First-principles data

| Crystal | Symmetry | System | Theory | Remark | Result |
|---|---|---|---|---|---|
| hexagonal vanadium monosulfide | #187 | on the lattice of TiS | PBEsol+DMFT | - | largest lasting moment of a d shell in the paramagnet 0.608 μB; largest instantaneous moment of a d shell 2.054 μB; mass enhancement of the quasiparticles 1.595 |
| orthorhombic Sn1 Ti2 Zn2 | #65 | on the lattice of Sc2Zn2Sn | PBEsol+DMFT | - | largest lasting moment of a d shell in the paramagnet 0.390 μB; largest instantaneous moment of a d shell 1.783 μB; mass enhancement of the quasiparticles 1.383 |
| trigonal As2 Cr1 Hf1 | #164 | - | PBEsol+DMFT | - | largest lasting moment of a d shell in the paramagnet 3.265 μB; largest instantaneous moment of a d shell 3.521 μB |
| cubic Al1 Co1 Mn1 Pt1 | #216 | - | PBEsol+DMFT | - | largest lasting moment of a d shell in the paramagnet 3.686 μB; largest instantaneous moment of a d shell 3.820 μB |
| tetragonal Ba1 Fe1 P2 Rh1 | #119 | - | PBEsol+DMFT | - | largest lasting moment of a d shell in the paramagnet 0.200 μB; largest instantaneous moment of a d shell 1.752 μB; mass enhancement of the quasiparticles 1.214 |
| orthorhombic Fe1 Mn3 Ni4 Pt1 | #44 | - | PBEsol+DMFT | not the ground state | largest lasting moment of a d shell in the paramagnet 3.376 μB; largest instantaneous moment of a d shell 3.574 μB |
| Hf2RuSi2 | Immm | - | PBEsol+DMFT | - | largest lasting moment of a d shell in the paramagnet 0.063 μB; largest instantaneous moment of a d shell 1.468 μB; mass enhancement of the quasiparticles 1.050 |
| Ni2TaAl3 | Cmmm | - | PBEsol+DMFT | - | largest lasting moment of a d shell in the paramagnet 0.059 μB; largest instantaneous moment of a d shell 1.005 μB; mass enhancement of the quasiparticles 1.164 |
| Cu2Ti4SbP5 | Fmm2 | - | PBEsol+DMFT | - | largest lasting moment of a d shell in the paramagnet 0.134 μB; largest instantaneous moment of a d shell 1.616 μB; mass enhancement of the quasiparticles 1.131 |
| V3Ru | Fm-3m | - | PBEsol+DMFT | - | largest lasting moment of a d shell in the paramagnet 0.218 μB; largest instantaneous moment of a d shell 1.894 μB; mass enhancement of the quasiparticles 1.247 |
| monoclinic ordered Co4Sn0.5Ge0.5 | #12 | - | PBEsol+DMFT | - | largest lasting moment of a d shell in the paramagnet 0.664 μB; largest instantaneous moment of a d shell 1.567 μB; mass enhancement of the quasiparticles 2.123 |
| monoclinic Fe2 Mn1 Ni3 | #10 | - | PBEsol+DMFT | - | largest lasting moment of a d shell in the paramagnet 2.874 μB; largest instantaneous moment of a d shell 3.213 μB |